Relaxed structures from a DFT study of these cases:
- C on O's site with added H near the interface of amorphous Al2O3 on bixbyite In2O3(001)
- C on O's site near the interface of amorphous Al2O3 on bixbyite In2O3(001)

They can include metastable forms and reference structures, such as a clean host or a free molecule. Learned potentials proposed many of the starting structures, and made any amorphous part.

A periodic cell (Al44CIn48O137, charge +3, net moment 1 μB), relaxed in r2SCAN:
230
Lattice="10.1571 0 0 0 10.1571 0 0 0 26.5713" pbc="T T T"
O 6.555 4.095 0.088
O 2.01 4.546 0.315
O 3.917 9.491 0.339
In 2.71 7.801 0.967
In 7.913 2.728 1.105
In 0.116 4.988 1.097
In 0.244 9.861 1.071
In 5.325 0.593 1.24
In 7.638 7.779 1.153
In 2.736 2.798 1.254
In 5.379 5.456 1.263
O 9.337 1.271 2.072
O 1.229 6.468 2.136
O 6.337 9.119 2.122
O 4.24 4.048 2.221
O 4.034 6.809 2.334
O 1.746 9.191 2.404
O 3.693 1.348 2.537
O 8.765 4.158 2.471
O 6.82 6.364 2.521
O 9.102 8.69 2.466
O 6.534 1.77 2.604
O 1.396 3.653 2.688
In 7.843 0.144 3.302
In 2.682 5.266 3.298
In 0.495 7.778 3.638
In 4.94 2.687 3.748
In 9.993 2.691 3.662
In 5.535 7.781 3.65
In 2.68 0.17 3.974
In 7.804 5.238 4.043
O 4.015 8.735 4.747
O 8.754 1.28 4.846
O 1.357 1.709 4.812
O 6.453 3.699 4.808
O 9.118 6.82 4.784
O 6.803 9.211 4.838
O 3.668 4.155 4.894
O 1.744 6.361 4.872
O 9.217 4.037 5.246
O 6.32 6.454 5.226
O 1.264 9.117 5.194
O 4.106 1.352 5.267
In 0.156 0.497 6.177
In 2.686 2.72 6.185
In 7.781 2.701 6.18
In 5.22 4.915 6.206
In 0.17 5.592 6.18
In 2.677 7.784 6.181
In 7.758 7.786 6.169
In 5.229 9.969 6.167
O 6.335 1.365 7.149
O 9.19 9.121 7.145
O 1.266 4.059 7.192
O 4.097 6.443 7.204
O 6.788 4.115 7.528
O 8.739 6.362 7.528
O 3.638 9.211 7.53
O 1.708 1.291 7.556
O 9.101 1.728 7.611
O 1.352 6.826 7.639
O 6.408 8.751 7.604
O 4.008 3.674 7.663
In 7.748 0.168 8.323
In 2.678 5.254 8.394
In 0.481 2.706 8.689
In 5.559 2.688 8.696
In 4.849 7.807 8.699
In 9.949 7.782 8.697
In 7.773 5.227 9.018
In 2.646 0.158 9.052
O 9.104 3.652 9.834
O 6.387 6.795 9.781
O 6.783 1.252 9.918
O 4.006 1.728 9.901
O 1.297 8.758 9.894
O 8.683 9.209 9.879
O 1.707 4.149 9.973
O 3.614 6.372 10.009
O 1.214 1.373 10.326
O 6.352 4.027 10.265
O 9.176 6.444 10.315
O 4.051 9.146 10.309
In 5.202 0.516 11.227
In 2.657 2.693 11.235
In 7.755 2.689 11.21
In 0.113 4.872 11.219
In 5.24 5.564 11.164
In 7.675 7.786 11.152
In 0.027 10.018 11.196
In 2.659 7.835 11.275
O 4.14 4.05 12.186
O 6.207 9.084 12.213
O 9.123 1.342 12.378
O 1.228 6.375 12.356
O 6.778 6.276 12.546
O 6.385 1.795 12.629
O 8.745 4.102 12.585
O 8.945 8.779 12.577
O 1.486 9.205 12.672
O 3.598 1.373 12.809
O 1.383 3.578 12.77
O 3.925 6.966 12.837
In 2.735 5.21 13.29
In 7.583 0.116 13.384
In 0.235 7.721 13.605
In 9.927 2.714 13.809
In 4.911 2.798 13.79
In 5.657 7.597 13.792
In 2.382 0.334 14.066
In 7.877 5.248 14.102
O 8.907 6.969 14.816
O 3.806 4.493 14.895
O 6.856 8.94 14.886
O 6.583 3.564 15.075
O 5.57 1.199 15.211
O 8.431 1.171 15.214
O 0.843 1.284 15.17
C 2.903 8.667 15.209
O 9.25 4.032 15.298
O 6.266 6.195 15.339
O 2.057 7.691 15.389
Al 7.01 1.995 15.802
O 4.019 8.621 15.816
Al 7.954 8.026 15.884
Al 9.73 0.525 16.241
Al 4.664 0.171 16.28
O 3.195 1.1 16.317
O 1.569 3.77 16.287
Al 6.071 4.757 16.305
Al 3.174 4.523 16.517
Al 10.125 4.576 16.686
O 9.293 9.038 16.708
Al 1.811 2.023 16.813
O 0.165 6.267 17.044
Al 1.693 7.034 17.078
O 4.735 3.898 17.182
O 7.512 4.843 17.414
O 7.253 7.691 17.448
O 7.227 2.023 17.555
O 2.921 5.908 17.616
O 5.6 9.874 17.636
O 0.469 1.159 17.653
O 1.384 8.415 18.1
O 9.746 3.829 18.307
O 2.441 2.862 18.418
Al 7.667 6.3 18.421
Al 9.744 8.304 18.4
Al 7.97 3.39 18.464
Al 5.864 8.26 18.626
Al 4.194 3.133 18.691
Al 6.479 0.791 18.793
O 4.103 7.949 18.906
O 6.213 6.549 19.326
Al 0.712 0.761 19.405
O 4.953 1.708 19.397
Al 1.076 3.638 19.397
O 8.977 6.983 19.439
Al 2.604 8.723 19.418
Al 3.381 6.179 19.517
O 9.645 9.627 19.6
O 6.89 3.889 19.725
O 4.281 4.527 19.727
O 6.772 9.39 19.684
O 2.408 0.279 19.754
O 7.697 1.463 20.011
O 1.843 4.973 20.187
O 0.335 2.261 20.264
O 2.158 7.34 20.361
Al 6.001 5.34 20.626
Al 8.185 9.882 20.748
Al 3.996 0.997 20.855
Al 6.577 2.588 20.992
O 4.379 6.305 21.207
Al 8.641 6.823 21.298
O 3.17 2.479 21.536
Al 3.812 4.204 21.517
Al 9.379 2.316 21.718
O 7.381 5.704 21.694
Al 1.698 6.17 21.701
O 5.617 1.239 21.765
O 5.54 3.965 21.833
O 7.942 8.396 21.829
O 3.756 9.515 21.754
O 9.211 0.569 22.034
O 10.097 6.135 22.045
O 7.851 2.994 22.127
Al 4.043 7.735 22.233
O 0.234 3.443 22.603
O 2.557 4.696 22.646
O 1.525 0.996 22.926
Al 1.907 2.881 22.879
O 2.457 7.366 22.891
Al 6.993 4.251 23.149
Al 2.957 0.005 23.219
Al 0.053 0.082 23.435
Al 6.991 8.313 23.394
Al 5.78 1.197 23.529
Al 9.989 4.999 23.477
O 5.263 7.793 23.508
O 0.145 8.574 23.951
O 6.966 10.049 23.992
O 4.142 0.936 24.111
O 6.164 5.451 24.149
O 6.205 2.764 24.165
O 8.461 4.688 24.207
O 7.998 7.378 24.455
O 1.772 3.167 24.642
O 0.93 5.881 24.581
Al 1.794 7.724 24.58
O 2.513 9.383 24.671
O 9.55 1.094 24.782
Al 4.876 6.39 24.918
Al 2.395 4.911 25.228
O 4.172 4.617 25.315
Al 7.506 5.802 25.319
Al 7.984 0.393 25.395
Al 9.481 7.798 25.42
O 3.18 6.832 25.469
Al 0.534 2.286 25.595
Al 5.32 3.291 25.6
Al 3.263 0.502 25.768
O 6.061 6.765 26.298
O 0.919 8.089 26.321
O 8.655 9.184 26.314
O 4.263 2.033 26.428
O 1.637 1.191 26.542
O 6.969 1.231 26.492
O 9.641 3.268 26.547
O 8.833 6.367 26.562

A periodic cell (Al44CIn48O137, charge +3, net moment 1 μB), relaxed in r2SCAN:
230
Lattice="10.1571 0 0 0 10.1571 0 0 0 26.5713" pbc="T T T"
O 6.535 4.075 0.105
O 1.996 4.544 0.306
O 3.903 9.486 0.345
In 2.698 7.793 0.964
In 7.902 2.719 1.114
In 0.106 4.981 1.095
In 0.236 9.854 1.074
In 5.315 0.587 1.247
In 2.729 2.798 1.249
In 7.627 7.776 1.153
In 5.371 5.451 1.266
O 9.333 1.264 2.09
O 1.22 6.459 2.147
O 6.33 9.115 2.136
O 4.23 4.047 2.232
O 4.026 6.809 2.34
O 1.74 9.187 2.417
O 3.686 1.348 2.549
O 8.762 4.151 2.482
O 6.814 6.359 2.529
O 9.095 8.682 2.473
O 6.528 1.761 2.618
O 1.395 3.645 2.694
In 7.842 0.14 3.314
In 2.676 5.262 3.307
In 0.495 7.777 3.647
In 9.994 2.686 3.673
In 5.534 7.776 3.662
In 4.937 2.687 3.756
In 2.681 0.168 3.986
In 7.807 5.236 4.051
O 1.36 1.711 4.84
O 6.455 3.692 4.827
O 9.123 6.82 4.801
O 4.021 8.737 4.769
O 8.757 1.275 4.868
O 3.668 4.152 4.909
O 1.747 6.362 4.889
O 6.808 9.208 4.858
O 6.33 6.452 5.24
O 1.268 9.118 5.214
O 4.111 1.349 5.285
O 9.22 4.037 5.261
In 0.164 0.499 6.2
In 2.693 2.717 6.205
In 7.789 2.699 6.201
In 5.228 4.912 6.216
In 0.173 5.593 6.197
In 2.686 7.788 6.199
In 7.768 7.786 6.188
In 5.24 9.972 6.188
O 6.348 1.363 7.181
O 1.271 4.058 7.212
O 4.109 6.445 7.205
O 9.204 9.122 7.177
O 8.75 6.368 7.549
O 1.723 1.288 7.599
O 9.117 1.73 7.638
O 6.798 4.118 7.551
O 6.426 8.755 7.63
O 3.65 9.214 7.567
O 4.021 3.67 7.679
O 1.363 6.833 7.661
In 7.769 0.167 8.36
In 2.689 5.251 8.4
In 0.502 2.698 8.727
In 5.572 2.694 8.724
In 4.868 7.802 8.717
In 9.973 7.791 8.725
In 7.779 5.232 9.042
In 2.677 0.175 9.101
O 6.407 6.805 9.813
O 6.805 1.259 9.941
O 9.12 3.651 9.86
O 8.735 9.224 9.926
O 4.026 1.752 9.953
O 1.724 4.131 9.981
O 3.632 6.384 9.977
O 1.327 8.766 9.953
O 6.358 4.032 10.296
O 9.202 6.43 10.309
O 4.077 9.158 10.35
O 1.252 1.371 10.4
In 7.777 2.693 11.235
In 0.148 4.87 11.238
In 5.222 5.571 11.188
In 7.751 7.773 11.175
In 5.228 0.53 11.26
In 2.676 2.733 11.306
In 2.692 7.817 11.293
In 0.098 9.992 11.288
O 4.101 4.103 12.235
O 1.263 6.403 12.249
O 6.294 9.091 12.188
O 9.159 1.338 12.401
O 6.841 6.25 12.522
O 8.78 4.089 12.604
O 9.059 8.74 12.642
O 6.408 1.798 12.652
O 4.025 6.921 12.749
O 1.393 3.644 12.826
O 1.604 9.159 12.832
O 3.614 1.382 12.855
In 7.645 0.107 13.393
In 2.68 5.35 13.465
In 0.337 7.62 13.721
In 5.729 7.58 13.724
In 9.968 2.72 13.845
In 4.914 2.85 13.786
In 7.883 5.226 14.113
In 2.512 0.281 14.186
O 8.854 6.945 14.802
O 3.831 4.43 14.912
O 6.837 8.955 14.868
O 0.868 1.23 15.144
O 6.6 3.622 15.053
O 1.691 6.683 15.074
O 8.46 1.188 15.198
O 5.606 1.313 15.232
O 9.228 4.013 15.342
O 6.267 6.218 15.325
C 3.891 8.93 15.468
O 3.952 7.777 15.669
Al 7.077 2.072 15.786
Al 7.916 8.002 15.868
Al 9.741 0.483 16.219
O 3.176 1.234 16.307
O 1.502 3.807 16.305
Al 6.042 4.786 16.3
Al 4.689 0.402 16.351
Al 3.136 4.533 16.505
O 9.289 8.998 16.631
Al 10.048 4.636 16.739
Al 1.752 2.08 16.833
Al 1.598 6.932 16.815
O 4.717 3.926 17.189
O 10.137 6.344 17.24
O 7.492 4.839 17.414
O 7.229 7.687 17.444
O 7.231 2.03 17.544
O 0.437 1.161 17.629
O 2.814 5.888 17.602
O 5.579 9.897 17.641
O 1.443 8.384 17.849
O 9.721 3.828 18.34
Al 9.814 8.123 18.306
O 2.418 2.87 18.422
Al 7.658 6.297 18.427
Al 7.949 3.387 18.481
Al 5.859 8.25 18.62
Al 4.176 3.148 18.687
Al 6.487 0.795 18.797
O 4.102 7.919 18.841
Al 2.571 8.684 19.24
O 6.205 6.548 19.334
Al 0.688 0.708 19.37
O 4.939 1.713 19.377
Al 1.056 3.615 19.418
Al 3.318 6.173 19.455
O 8.938 6.952 19.479
O 9.67 9.524 19.515
O 2.397 0.229 19.671
O 6.854 3.882 19.726
O 4.256 4.543 19.713
O 6.765 9.388 19.672
O 7.708 1.462 20
O 0.326 2.208 20.244
O 1.831 4.95 20.207
O 2.077 7.347 20.245
Al 5.958 5.341 20.622
Al 8.217 9.821 20.697
Al 3.969 0.984 20.829
Al 6.548 2.584 20.989
O 4.317 6.322 21.179
Al 8.61 6.796 21.298
O 3.132 2.472 21.502
Al 3.764 4.212 21.496
Al 9.349 2.287 21.683
O 7.342 5.684 21.707
Al 1.67 6.193 21.653
O 5.586 1.241 21.75
O 5.496 3.965 21.827
O 7.925 8.378 21.821
O 3.741 9.528 21.755
O 9.217 0.53 21.992
O 10.079 6.127 22.036
O 7.826 2.973 22.123
Al 4.022 7.749 22.215
O 0.208 3.427 22.562
O 2.531 4.693 22.655
O 2.42 7.383 22.843
O 1.509 0.994 22.931
Al 1.879 2.877 22.862
Al 6.98 4.253 23.135
Al 2.946 0.012 23.215
Al 0.036 0.074 23.42
Al 6.974 8.31 23.382
Al 5.762 1.198 23.514
Al 9.989 4.986 23.459
O 5.246 7.779 23.492
O 0.134 8.572 23.954
O 6.945 10.046 23.985
O 4.126 0.945 24.113
O 6.195 2.757 24.164
O 8.457 4.688 24.194
O 6.155 5.438 24.159
O 7.982 7.384 24.455
O 1.728 3.173 24.628
O 0.911 5.888 24.576
Al 1.78 7.718 24.555
O 2.514 9.37 24.661
O 9.527 1.088 24.765
Al 4.864 6.379 24.912
Al 2.378 4.907 25.211
O 4.156 4.606 25.318
Al 7.505 5.804 25.306
Al 7.965 0.385 25.389
O 3.166 6.824 25.442
Al 9.474 7.794 25.419
Al 0.511 2.276 25.586
Al 5.309 3.284 25.598
Al 3.253 0.493 25.765
O 6.049 6.759 26.3
O 0.911 8.089 26.326
O 8.645 9.18 26.316
O 4.252 2.025 26.435
O 1.622 1.185 26.534
O 6.961 1.216 26.504
O 9.626 3.254 26.555
O 8.822 6.362 26.561

A periodic cell (Al44CIn48O137, charge +4), relaxed in r2SCAN:
230
Lattice="10.1571 0 0 0 10.1571 0 0 0 26.5713" pbc="T T T"
O 6.531 4.093 0.084
O 1.987 4.546 0.308
O 3.894 9.492 0.335
In 2.692 7.801 0.958
In 7.893 2.73 1.102
In 0.096 4.992 1.088
In 7.618 7.785 1.147
In 0.227 9.86 1.065
In 5.306 0.594 1.236
In 2.72 2.802 1.245
In 5.365 5.46 1.264
O 9.327 1.274 2.078
O 1.215 6.468 2.14
O 6.322 9.126 2.13
O 4.224 4.053 2.222
O 4.019 6.818 2.339
O 1.734 9.197 2.409
O 3.683 1.356 2.541
O 8.756 4.16 2.473
O 6.807 6.369 2.523
O 9.088 8.692 2.465
O 6.522 1.773 2.606
O 1.393 3.653 2.693
In 7.837 0.152 3.299
In 2.671 5.272 3.296
In 0.493 7.792 3.634
In 4.936 2.698 3.743
In 9.989 2.695 3.658
In 5.528 7.788 3.651
In 2.677 0.182 3.974
In 7.807 5.25 4.038
O 1.359 1.726 4.835
O 6.453 3.708 4.814
O 9.123 6.834 4.791
O 4.022 8.755 4.764
O 6.808 9.224 4.85
O 8.756 1.286 4.857
O 3.667 4.169 4.901
O 1.749 6.377 4.884
O 6.33 6.47 5.233
O 1.268 9.132 5.206
O 4.109 1.367 5.279
O 9.221 4.051 5.25
In 0.166 0.516 6.183
In 2.693 2.735 6.189
In 7.79 2.715 6.176
In 5.227 4.93 6.195
In 0.176 5.608 6.176
In 2.688 7.807 6.182
In 7.77 7.803 6.169
In 5.241 9.989 6.17
O 6.349 1.379 7.166
O 1.273 4.081 7.205
O 4.114 6.464 7.199
O 9.21 9.14 7.168
O 6.8 4.134 7.534
O 8.762 6.39 7.536
O 1.723 1.307 7.601
O 9.116 1.75 7.626
O 6.432 8.775 7.619
O 3.652 9.232 7.567
O 4.018 3.691 7.674
O 1.375 6.86 7.659
In 7.774 0.185 8.331
In 2.694 5.277 8.379
In 0.5 2.721 8.703
In 5.577 2.71 8.692
In 4.875 7.823 8.695
In 9.986 7.815 8.702
In 7.79 5.245 9.009
In 2.683 0.194 9.093
O 6.419 6.82 9.788
O 6.818 1.274 9.926
O 4.037 1.773 9.943
O 9.129 3.674 9.851
O 8.746 9.251 9.91
O 1.725 4.17 9.971
O 3.636 6.408 9.981
O 1.332 8.785 9.99
O 6.363 4.037 10.276
O 9.219 6.454 10.288
O 1.26 1.396 10.405
O 4.084 9.177 10.355
In 5.235 5.579 11.138
In 7.777 7.788 11.136
In 5.252 0.545 11.224
In 7.78 2.709 11.209
In 0.153 4.906 11.218
In 2.687 2.779 11.262
In 2.707 7.837 11.3
In 0.09 10.024 11.262
O 4.1 4.154 12.222
O 6.329 9.105 12.158
O 1.259 6.433 12.275
O 9.16 1.361 12.401
O 6.851 6.254 12.476
O 6.41 1.804 12.646
O 8.771 4.128 12.576
O 9.091 8.767 12.633
O 3.625 1.429 12.828
O 1.404 3.644 12.829
O 4.004 6.967 12.791
O 1.658 9.193 12.944
In 7.653 0.109 13.377
In 2.676 5.371 13.467
In 5.76 7.589 13.645
In 4.923 2.897 13.742
In 9.925 2.78 13.814
In 0.346 7.654 13.754
In 2.352 0.538 14.108
In 7.871 5.247 14.094
O 8.823 6.987 14.777
O 3.78 4.414 14.918
O 6.762 8.952 14.876
O 6.571 3.602 15.037
O 1.742 6.792 15.108
O 8.361 1.141 15.203
O 0.732 1.304 15.164
O 5.493 1.325 15.234
O 9.184 4.028 15.32
O 6.264 6.187 15.284
Al 6.994 2.045 15.775
Al 7.863 7.992 15.874
C 4.216 8.583 15.862
O 4.138 7.469 15.956
O 3.012 1.014 16.183
Al 4.617 0.391 16.342
Al 9.639 0.488 16.251
O 1.455 3.78 16.289
Al 6.033 4.766 16.292
Al 3.089 4.504 16.52
Al 9.987 4.6 16.746
O 9.214 8.996 16.668
Al 1.683 2.046 16.814
Al 1.527 6.906 16.849
O 4.691 3.907 17.18
O 10.07 6.307 17.214
O 7.469 4.806 17.415
O 7.141 7.65 17.43
O 7.169 2.004 17.526
O 0.389 1.135 17.641
O 2.75 5.854 17.619
O 5.497 9.873 17.627
O 1.387 8.354 17.881
O 9.684 3.78 18.335
Al 9.764 8.14 18.335
O 2.412 2.834 18.368
Al 7.628 6.272 18.422
Al 7.909 3.331 18.507
Al 4.165 3.145 18.695
Al 5.825 8.213 18.664
Al 6.438 0.788 18.788
O 4.061 7.9 18.834
O 6.185 6.535 19.348
Al 2.534 8.664 19.265
Al 0.657 0.694 19.39
O 4.89 1.681 19.35
Al 1.034 3.592 19.402
Al 3.255 6.137 19.474
O 8.9 6.953 19.47
O 9.629 9.525 19.535
O 2.363 0.214 19.664
O 6.795 3.875 19.716
O 4.214 4.529 19.721
O 6.734 9.392 19.655
O 7.676 1.483 19.957
O 1.785 4.941 20.178
O 0.314 2.2 20.252
O 2.046 7.33 20.266
Al 5.931 5.341 20.64
Al 8.181 9.824 20.708
Al 3.952 0.972 20.833
Al 6.535 2.589 20.995
O 4.296 6.314 21.179
Al 8.586 6.794 21.304
O 3.118 2.461 21.497
Al 3.755 4.192 21.51
O 5.579 1.234 21.734
Al 9.347 2.29 21.704
O 7.326 5.675 21.704
Al 1.644 6.178 21.673
O 3.718 9.518 21.744
O 5.481 3.957 21.834
O 7.888 8.376 21.812
O 9.183 0.534 21.99
O 10.052 6.121 22.039
O 7.819 2.978 22.112
Al 4 7.738 22.223
O 0.196 3.429 22.574
O 2.505 4.687 22.632
O 2.401 7.376 22.85
O 1.484 0.988 22.913
Al 1.863 2.869 22.867
Al 6.968 4.249 23.144
Al 2.92 0.005 23.209
Al 0.014 0.07 23.419
Al 6.951 8.307 23.39
Al 5.743 1.193 23.509
Al 9.967 4.985 23.471
O 5.225 7.78 23.493
O 0.114 8.569 23.946
O 6.928 10.046 23.981
O 4.103 0.947 24.093
O 6.18 2.755 24.152
O 8.437 4.679 24.201
O 6.139 5.441 24.153
O 7.966 7.376 24.45
O 1.725 3.168 24.628
O 0.901 5.881 24.573
Al 1.763 7.718 24.563
O 2.493 9.373 24.659
O 9.512 1.093 24.757
Al 4.848 6.38 24.913
Al 2.365 4.908 25.217
O 4.14 4.607 25.301
Al 7.483 5.797 25.315
Al 7.95 0.391 25.385
O 3.151 6.826 25.447
Al 9.453 7.796 25.415
Al 0.5 2.278 25.585
Al 5.297 3.289 25.589
Al 3.238 0.499 25.758
O 6.032 6.765 26.295
O 0.894 8.089 26.319
O 8.629 9.186 26.308
O 4.24 2.029 26.422
O 1.61 1.187 26.53
O 6.947 1.23 26.493
O 9.618 3.264 26.547
O 8.808 6.366 26.558

A periodic cell (Al44CIn48O137, charge +3, net moment 1 μB), relaxed in r2SCAN:
230
Lattice="10.1571 0 0 0 10.1571 0 0 0 26.5713" pbc="T T T"
O 8.804 6.355 -0.002
O 6.553 4.117 0.065
O 1.988 4.52 0.333
O 3.904 9.484 0.342
In 2.693 7.8 0.985
In 7.899 2.733 1.111
In 0.101 4.986 1.117
In 0.226 9.852 1.081
In 5.31 0.589 1.25
In 7.626 7.775 1.169
In 2.726 2.787 1.276
In 5.367 5.458 1.28
O 9.326 1.273 2.067
O 1.222 6.468 2.142
O 6.327 9.121 2.129
O 4.237 4.039 2.223
O 4.025 6.808 2.347
O 1.738 9.195 2.409
O 3.691 1.344 2.545
O 8.754 4.156 2.477
O 6.812 6.36 2.53
O 9.095 8.689 2.471
O 6.528 1.773 2.602
O 1.388 3.656 2.703
In 7.838 0.149 3.312
In 2.678 5.266 3.314
In 9.99 2.69 3.676
In 0.496 7.783 3.652
In 5.532 7.783 3.667
In 4.944 2.691 3.761
In 2.681 0.172 3.989
In 7.807 5.242 4.057
O 1.364 1.715 4.819
O 6.46 3.7 4.816
O 9.121 6.823 4.788
O 4.017 8.743 4.755
O 6.805 9.214 4.843
O 8.757 1.285 4.851
O 3.677 4.161 4.898
O 1.749 6.372 4.879
O 6.327 6.459 5.233
O 1.268 9.123 5.201
O 4.113 1.357 5.272
O 9.224 4.045 5.251
In 0.168 0.508 6.191
In 2.696 2.727 6.197
In 7.792 2.71 6.196
In 5.23 4.921 6.219
In 0.177 5.599 6.193
In 2.686 7.795 6.197
In 7.768 7.793 6.179
In 5.238 9.979 6.18
O 9.201 9.13 7.144
O 6.347 1.375 7.159
O 1.283 4.071 7.194
O 4.115 6.457 7.211
O 6.805 4.131 7.535
O 8.754 6.375 7.533
O 3.654 9.222 7.539
O 1.726 1.302 7.563
O 9.117 1.739 7.619
O 1.365 6.836 7.644
O 6.422 8.76 7.607
O 4.025 3.684 7.667
In 7.763 0.175 8.331
In 2.699 5.272 8.401
In 0.501 2.724 8.7
In 5.579 2.705 8.71
In 4.871 7.819 8.715
In 9.967 7.8 8.704
In 7.795 5.241 9.031
In 2.678 0.18 9.065
O 9.138 3.683 9.837
O 6.42 6.819 9.803
O 6.809 1.262 9.926
O 4.041 1.744 9.915
O 1.329 8.777 9.89
O 8.702 9.218 9.878
O 1.733 4.178 9.972
O 3.641 6.391 10.021
O 1.249 1.4 10.332
O 6.377 4.043 10.273
O 9.201 6.466 10.316
O 4.089 9.166 10.318
In 2.694 2.729 11.231
In 7.793 2.697 11.202
In 0.158 4.931 11.231
In 5.27 5.59 11.178
In 7.71 7.794 11.187
In 0.058 10.031 11.184
In 5.245 0.523 11.25
In 2.692 7.861 11.29
O 4.174 4.078 12.204
O 6.243 9.097 12.268
O 9.17 1.353 12.365
O 1.268 6.45 12.387
O 8.779 4.11 12.556
O 6.783 6.263 12.583
O 8.993 8.793 12.559
O 6.441 1.811 12.651
O 1.431 3.658 12.744
O 1.546 9.257 12.654
O 3.652 1.394 12.805
O 3.986 7.02 12.857
In 2.783 5.278 13.29
In 7.648 0.119 13.41
In 9.991 2.753 13.743
In 0.301 7.842 13.677
In 4.946 2.811 13.78
In 5.727 7.604 13.864
In 2.482 0.308 14.057
In 7.859 5.169 14.094
O 9.011 6.76 14.665
O 3.854 4.605 14.918
O 7.027 8.884 14.93
O 1.013 1.432 15.077
O 6.554 3.588 15.102
O 5.628 1.168 15.24
O 8.477 1.245 15.182
C 2.993 8.632 15.211
O 9.232 3.923 15.307
O 2.178 7.636 15.392
O 6.317 6.263 15.463
O 9.832 9.031 15.573
Al 8.341 8.015 15.697
Al 7.054 2.018 15.802
O 4.123 8.599 15.797
Al 9.893 0.543 15.957
Al 4.732 0.135 16.306
O 1.621 3.751 16.304
Al 6.033 4.787 16.326
O 3.255 1.038 16.425
Al 3.171 4.59 16.511
Al 10.149 4.491 16.646
Al 1.856 1.997 16.807
O 0.199 6.16 16.99
Al 1.636 7.048 17.048
O 4.697 3.913 17.201
O 7.505 4.873 17.411
O 0.446 1.068 17.534
O 8.259 7.857 17.473
O 7.184 2.026 17.57
O 2.88 5.943 17.649
O 5.678 9.756 17.654
O 1.203 8.366 18.127
O 9.72 3.782 18.278
Al 7.763 6.369 18.328
Al 7.933 3.422 18.436
O 2.388 2.804 18.456
Al 9.65 8.113 18.636
Al 4.141 3.108 18.676
Al 6.46 0.784 18.809
Al 5.623 8.336 18.841
O 3.917 8.009 18.948
O 6.206 6.647 19.07
Al 0.589 0.736 19.318
O 4.888 1.659 19.366
Al 1.02 3.597 19.389
Al 3.22 6.145 19.524
Al 2.411 8.708 19.472
O 8.956 6.791 19.622
O 9.521 9.594 19.608
O 6.813 3.887 19.689
O 4.219 4.522 19.719
O 2.261 0.257 19.766
O 6.62 9.401 19.826
O 7.643 1.44 20.038
O 0.24 2.222 20.229
O 1.786 4.934 20.191
O 1.991 7.3 20.386
Al 5.921 5.362 20.523
Al 3.944 0.969 20.845
Al 8.103 9.872 20.818
Al 6.525 2.601 20.986
O 4.381 6.405 21.085
Al 8.58 6.762 21.408
O 3.105 2.434 21.524
Al 3.754 4.126 21.491
Al 9.322 2.302 21.706
O 7.244 5.713 21.667
O 3.695 9.502 21.744
O 5.558 1.252 21.764
O 5.475 3.971 21.801
Al 1.626 6.13 21.752
O 7.905 8.371 21.873
O 9.148 0.562 22.067
O 7.807 3.025 22.1
O 10.039 6.077 22.129
Al 4.013 7.728 22.232
O 0.196 3.402 22.605
O 2.534 4.67 22.622
O 1.483 0.974 22.942
Al 1.862 2.844 22.888
O 2.438 7.327 22.901
Al 6.923 4.273 23.123
Al 2.918 10.147 23.226
Al 6.941 8.306 23.431
Al 0.011 0.07 23.453
Al 5.735 1.2 23.528
Al 9.959 4.932 23.539
O 5.214 7.796 23.519
O 0.117 8.556 23.956
O 6.921 10.051 24.003
O 4.098 0.934 24.107
O 6.156 2.773 24.145
O 6.116 5.46 24.149
O 8.399 4.672 24.203
O 7.959 7.358 24.468
O 1.733 3.162 24.643
O 0.913 5.846 24.603
Al 1.766 7.708 24.599
O 2.494 9.361 24.677
O 9.522 1.083 24.801
Al 4.837 6.385 24.937
O 4.144 4.606 25.325
Al 2.373 4.896 25.257
Al 7.458 5.771 25.345
Al 7.949 0.393 25.407
Al 9.442 7.787 25.431
O 3.146 6.819 25.492
Al 0.512 2.273 25.614
Al 5.302 3.288 25.605
Al 3.243 0.493 25.775
O 6.024 6.764 26.308
O 0.886 8.079 26.326
O 8.617 9.178 26.317
O 4.245 2.027 26.43
O 1.621 1.18 26.546
O 6.938 1.252 26.487
O 9.618 3.277 26.541
